Q: What does SevenNet-0 (machine-learned potential) give for Pb2CdS3 (space group I4/mmm)?
A: The bulk modulus B0 is 41 GPa.

Task: estimate the DFT-PBEsol result for YAu (space group Cmcm).
Answer: bulk modulus B0 92 GPa

Q: What does EAM (force field) give for Ta6Al7 (space group R-3m)?
A: The bulk modulus B0 is 126 GPa.

Task: estimate the SevenNet-l3i5 (machine-learned potential) result for Mo3GeSi5 (space group I4mm).
Answer: bulk modulus B0 204 GPa

Task: estimate the PET-OMat-S (machine-learned potential) result for PtTa2O6 (space group P4_2/mnm).
Answer: bulk modulus B0 183 GPa

Task: estimate the DFT-PBEsol result for InAs (space group P6_3/mmc).
Answer: bulk modulus B0 71 GPa
In the lab, InAs (zincblende, F-43m) shows a bulk modulus of 57.9 GPa.

Q: What does PET-MAD-S 1.6 (machine-learned potential) give for SrMg2Ir4Si4 (space group I-42m)?
A: The bulk modulus B0 is 140 GPa.

Task: estimate the rVV10 result for C6H18B3Cl6N3Ge3 (space group R3c).
Answer: bulk modulus B0 13 GPa

Task: estimate the MACE-MPA-0 (machine-learned potential) result for Sr2In6Ga (space group P-3m1).
Answer: bulk modulus B0 33 GPa

Q: What does DFT-PBEsol give for Ti6NO (space group R-3)?
A: The bulk modulus B0 is 165 GPa.

Task: estimate the SevenNet-l3i5 (machine-learned potential) result for AgCu2SbSe4 (space group I-42m).
Answer: bulk modulus B0 53 GPa

Task: estimate the PET-OMat-S (machine-learned potential) result for Fe3Co2PtNi2 (space group Fmmm).
Answer: bulk modulus B0 185 GPa

Q: What does PBEsol+U give for Mg6TiSe8 (space group Fm-3m)?
A: The bulk modulus B0 is 56 GPa.

Q: What does PET-OMAD-S (machine-learned potential) give for Li3MoO3H3 (space group R3)?
A: The bulk modulus B0 is 47 GPa.

Task: estimate the MACE-MPA-0 (machine-learned potential) result for TaNb2Cr4Mo (space group Pmmm).
Answer: bulk modulus B0 238 GPa

Task: estimate the PET-OMat-S (machine-learned potential) result for TiRuRhTl (space group F-43m) (constrained to the TiRuRhAl lattice).
Answer: bulk modulus B0 343 GPa

Task: estimate the DFT-r2SCAN result for Cd3SbCl3 (space group Pm).
Answer: bulk modulus B0 15 GPa

Task: estimate the MACE-MPA-0 (machine-learned potential) result for Co4PtNi (space group P-6m2).
Answer: bulk modulus B0 203 GPa

Task: estimate the DFT-PBEsol result for Mn5CoZn4 (space group P4/mmm).
Answer: bulk modulus B0 148 GPa

Q: What does DFT-r2SCAN give for Ba2SrPbS4 (space group P2/m) (on the lattice of Ba2SrCaS4)?
A: The bulk modulus B0 is 57 GPa.

Task: estimate the DFT-r2SCAN result for AgIn3P2Te2 (space group P-4m2).
Answer: bulk modulus B0 53 GPa

Task: estimate the SevenNet-0 (machine-learned potential) result for Rb3NaAu2Sb2 (space group Pm) (constrained to the K3NaAu2Sb2 lattice).
Answer: bulk modulus B0 23 GPa

Task: estimate the PET-OMat-S (machine-learned potential) result for PdPtIn3 (space group P2/m).
Answer: bulk modulus B0 90 GPa

Task: estimate the DFT-r2SCAN result for Lu2ScO2 (space group I4/mmm) (on the lattice of Lu2BiO2) (remark: doubtful: a control may not isolate what it is meant to, or may not be quite as described).
Answer: bulk modulus B0 45 GPa

Task: estimate the DFT-PBEsol result for Pt5Cu7 (space group Cmmm).
Answer: bulk modulus B0 214 GPa

Task: estimate the DFT-PBEsol result for La3Pd4Hg4 (space group Immm).
Answer: bulk modulus B0 92 GPa

Q: What does PET-OMat-S (machine-learned potential) give for ScTi4Ga5 (space group P4/mmm)?
A: The bulk modulus B0 is 103 GPa.

Q: What does PET-MAD-S 1.6 (machine-learned potential) give for La2Au6In (space group Fm-3m)?
A: The bulk modulus B0 is 93 GPa.

Task: estimate the EAM (force field) result for Fe2Pd3Ni3 (space group Pmmm).
Answer: bulk modulus B0 153 GPa

Task: estimate the MACE-MPA-0 (machine-learned potential) result for Nb15Ga (space group Pm-3m).
Answer: bulk modulus B0 170 GPa

Task: estimate the DFT-HSE06 result for NbIr3 (space group Pm-3m).
Answer: bulk modulus B0 356 GPa

Q: What does SevenNet-0 (machine-learned potential) give for NbMnAs (space group P-62m) (remark: not the ground state)?
A: The bulk modulus B0 is 190 GPa.